Computed values

Al2 Ru3 Ta1 in P4/mmm | r2SCAN meta-GGA | colour CIELAB (L*) 75 | colour CIELAB (a*) -2 | colour CIELAB (b*) -1 | colour CIELAB (C*) 2
Co1 P1 Pd5 in P4/mmm | r2SCAN meta-GGA | colour CIELAB (L*) 81 | colour CIELAB (a*) -1 | colour CIELAB (b*) 0.00 | colour CIELAB (C*) 1
ordered YPd2In0.5Ga1.5 in P-4m2 | r2SCAN meta-GGA | colour CIELAB (L*) 79 | colour CIELAB (a*) 5 | colour CIELAB (b*) 16 | colour CIELAB (C*) 17
Hf2 Li1 Mg1 Rh4 in R-3m | r2SCAN meta-GGA | colour CIELAB (L*) 72 | colour CIELAB (a*) 17 | colour CIELAB (b*) -1 | colour CIELAB (C*) 17
Mg2 Nb1 Rh3 in P-3m1 | r2SCAN meta-GGA | colour CIELAB (L*) 77 | colour CIELAB (a*) 0.00 | colour CIELAB (b*) -1 | colour CIELAB (C*) 1
Al11 Ba3 in Immm | r2SCAN meta-GGA | colour CIELAB (L*) 84 | colour CIELAB (a*) 0.00 | colour CIELAB (b*) -1 | colour CIELAB (C*) 1
B6 Ir9 La2 in P6/mmm | r2SCAN meta-GGA | colour CIELAB (L*) 72 | colour CIELAB (a*) 1 | colour CIELAB (b*) 0.00 | colour CIELAB (C*) 1
As1 Mg2 Rh3 in R-3m | r2SCAN meta-GGA | colour CIELAB (L*) 84 | colour CIELAB (a*) -3 | colour CIELAB (b*) 5 | colour CIELAB (C*) 5
Ac1 Al3 Pd2 in P6/mmm | r2SCAN meta-GGA | colour CIELAB (L*) 80 | colour CIELAB (a*) 1 | colour CIELAB (b*) 7 | colour CIELAB (C*) 7
NbFe4In in F-43m | r2SCAN meta-GGA | colour CIELAB (L*) 79 | colour CIELAB (a*) -1 | colour CIELAB (b*) 2 | colour CIELAB (C*) 2
Ge4 Mg1 Rh1 in I4/mcm | r2SCAN meta-GGA | colour CIELAB (L*) 80 | colour CIELAB (a*) 2 | colour CIELAB (b*) -1 | colour CIELAB (C*) 2
CaZn2Ga2 in I4/mmm | r2SCAN meta-GGA | colour CIELAB (L*) 76 | colour CIELAB (a*) -5 | colour CIELAB (b*) -4 | colour CIELAB (C*) 7
In5 Pd4 Sr2 in Fmmm | r2SCAN meta-GGA | colour CIELAB (L*) 80 | colour CIELAB (a*) 2 | colour CIELAB (b*) 9 | colour CIELAB (C*) 9
Ca2 Ga4 Ir1 Rh3 in P-4m2 | r2SCAN meta-GGA | colour CIELAB (L*) 82 | colour CIELAB (a*) 1 | colour CIELAB (b*) 4 | colour CIELAB (C*) 4
Rh1 Ti3 Zr2 in R-3m | r2SCAN meta-GGA | colour CIELAB (L*) 81 | colour CIELAB (a*) 2 | colour CIELAB (b*) 2 | colour CIELAB (C*) 3
Ag2 Mg2 Zn15 in R-3m | r2SCAN meta-GGA | colour CIELAB (L*) 90 | colour CIELAB (a*) -2 | colour CIELAB (b*) -1 | colour CIELAB (C*) 2
Cd4 Pd13 Pr6 in Im-3m | r2SCAN meta-GGA | colour CIELAB (L*) 78 | colour CIELAB (a*) 0.00 | colour CIELAB (b*) 1 | colour CIELAB (C*) 1
La2ZnAl in Fm-3m | r2SCAN meta-GGA | colour CIELAB (L*) 82 | colour CIELAB (a*) -3 | colour CIELAB (b*) -3 | colour CIELAB (C*) 4
In5 Zn2 Zr4 in P2/m | r2SCAN meta-GGA | colour CIELAB (L*) 77 | colour CIELAB (a*) 1 | colour CIELAB (b*) 2 | colour CIELAB (C*) 2
As2 Eu1 Ni2 in I4/mmm | r2SCAN meta-GGA | colour CIELAB (L*) 77 | colour CIELAB (a*) -5 | colour CIELAB (b*) 22 | colour CIELAB (C*) 22
B2 Rh1 Ru1 Sr1 in I-4m2 | r2SCAN meta-GGA | colour CIELAB (L*) 68 | colour CIELAB (a*) -4 | colour CIELAB (b*) 9 | colour CIELAB (C*) 9
Bi2ScO6 in P321 | r2SCAN meta-GGA | colour CIELAB (L*) 52 | colour CIELAB (a*) -1 | colour CIELAB (b*) 0.00 | colour CIELAB (C*) 1
Ba2CaAl2Ge2 in Immm | r2SCAN meta-GGA | colour CIELAB (L*) 72 | colour CIELAB (a*) 1 | colour CIELAB (b*) -1 | colour CIELAB (C*) 1
Ga5 Mg1 Pd2 in Immm | r2SCAN meta-GGA | colour CIELAB (L*) 85 | colour CIELAB (a*) 3 | colour CIELAB (b*) 2 | colour CIELAB (C*) 4
CoS2 (cobalt disulfide) in Pnnm | r2SCAN meta-GGA | colour CIELAB (L*) 68 | colour CIELAB (a*) -2 | colour CIELAB (b*) -2 | colour CIELAB (C*) 2
Nb1 Pt2 Rh1 in P4/mmm | r2SCAN meta-GGA | colour CIELAB (L*) 82 | colour CIELAB (a*) 2 | colour CIELAB (b*) -1 | colour CIELAB (C*) 2
Cr1 F4 In2 in I4/mmm | r²SCAN+U | colour CIELAB (L*) 37 | colour CIELAB (a*) 0.00 | colour CIELAB (b*) -8 | colour CIELAB (C*) 8
LaAuGa2 in Cmcm | r2SCAN meta-GGA | colour CIELAB (L*) 78 | colour CIELAB (a*) -2 | colour CIELAB (b*) 5 | colour CIELAB (C*) 6
SrCo2Al9 in I41/amd | r2SCAN meta-GGA | colour CIELAB (L*) 80 | colour CIELAB (a*) 1 | colour CIELAB (b*) 3 | colour CIELAB (C*) 3
Ag2 Zn15 Zr2 in R-3m | r2SCAN meta-GGA | colour CIELAB (L*) 76 | colour CIELAB (a*) 2 | colour CIELAB (b*) -4 | colour CIELAB (C*) 4
P1 Si1 Y2 in Cmcm | r2SCAN meta-GGA | colour CIELAB (L*) 67 | colour CIELAB (a*) -1 | colour CIELAB (b*) -3 | colour CIELAB (C*) 4
B1 Ir2 La2 Si2 in C2/m | r2SCAN meta-GGA | colour CIELAB (L*) 72 | colour CIELAB (a*) -1 | colour CIELAB (b*) 0.00 | colour CIELAB (C*) 1